crystal; symmetry; system; method; result; expt.
yttrium lead tin germanide (YPbSnGe); Cmcm, No. 63; (010) facet; the study of adsorption in HSE06 (starting from r2SCAN's structures); O adsorption energy (HSE06) 1.47 eV; -
scandium niobium germanide (Sc4NbGe3); I4/mcm, No. 140; (321) facet; LDA; workfunction 3.88 eV; -
Na9Ag3BiNb3O16; R3m; -; r2SCAN; total magnetic moment per atom 0.00 Bohr magnetons per atom; -
La4LuON4; C2/m, No. 12; -; r2SCAN+rVV10; total magnetic moment per atom 0.00 Bohr magnetons per atom; -
magnesium iron oxide (MgFeO2); P21/c, No. 14; -; r2SCAN+U; computed Eg (direct) 2.68 eV; -
Hf2Bi intermetallic; P63/mmc, No. 194; -; PBEsol; formation energy per atom -0.09 eV/atom; -
Ca3PbSe4; P2/c; As on Se's site; r2SCAN, against HSE06's band edges; EA − EV of the dopant 0.79 eV; -
manganese tin antimonide (MnSnSb2); I-42d, No. 122; -; r2SCAN+rVV10; "density ρ 5.32 g/cm3; energy relative to the most stable decomposition products 122 meV/atom; cohesive energy 3.14 eV/atom"; -
1T-SiTe2; P-3m1; -; r2SCAN+D4; "sliding energy barrier 1.74 meV Å⁻²; sliding energy barrier (higher value if there are two interlayer gaps) 1.74 meV Å⁻²"; -
CaV7O8; C2/m; -; r2SCAN+U; B0 175 GPa; -
V3Al3B12H; P-62m, No. 189; no spin; r2SCAN; "density ρ 4.04 g/cm3; DOS at the Fermi level 0.247 per eV per atom"; -
YZrRh2 intermetallic; Amm2, No. 38; -; r2SCAN; total magnetic moment per atom 0.00 Bohr magnetons per atom; -
Zr4SiCN4; R3m, No. 160; -; r2SCAN; average volume per atom 11.8 A^3/atom; -
ordered GeTe0.5S0.5 (10-10) surface; P63mc, No. 186; -; r2SCAN; γ_surf 0.23 J/m^2; -
Ta6NiRh intermetallic; Pm-3, No. 200; (312) facet, no spin; r2SCAN; workfunction 3.90 eV; -
In2SbSe2; P-3m1, No. 164; -; r2SCAN+rVV10; total magnetic moment per atom 0.00 Bohr magnetons per atom; -
NaCaHO; Pm, No. 6; -; r2SCAN; "EST(h⁺) 0.90 eV; self-trapped hole (STH) level above Ev 1.92 eV"; -
beta-gallium monosulfide; P63/mmc, No. 194; -; G0W0@r2SCAN; one-shot GW band gap 2.71 eV; band gap = 2.4 eV (approximate)
Ag2CuPS4; I-42m, No. 121; -; HSE06; "computed band gap including spin-orbit coupling 1.69 eV; energy relative to the most stable decomposition products 56 meV/atom"; -
zirconium aluminum nitride (Zr12Al3N4); Pmm2, No. 25; -; r2SCAN; "modulus of rigidity 76 GPa; Young's modulus E 191 GPa"; -
scandium hafnium silicide (ScHfSi); P4/nmm, No. 129; -; r2SCAN; formation energy per atom -0.63 eV/atom; -
CsB4CN3; P63/mmc; -; r2SCAN; total magnetic moment per atom 0.00 Bohr magnetons per atom; -
vanadium(II) sulfide; P1, No. 1; -; r2SCAN; "maximum atomic magnetic moment μ_max 2.01 Bohr magnetons; μ_0M_s 0.00 T; ferromagnetic stabilization energy relative to the lowest competing magnetic order -270 meV per magnetic atom"; -
β-bismuth iron oxide (120) surface; Pnma, No. 62; -; r2SCAN+U; γ_surf 0.75 J/m^2; -